Simulation summary

1. Mg-Sc-Sn compound Mg₂ScSn₃ (space group Cmmm, orthorhombic): HSE06 density of states within about 0.2 eV of the Fermi energy 0.385 states/eV per atom